DFT results

Mn-Co-Ga compound MnCo5Ga2 in I4/mmm, (100) face, 8.0 Å film; PET-OMat-S (machine-learned potential); surface energy per unit area: 1.7 J/m2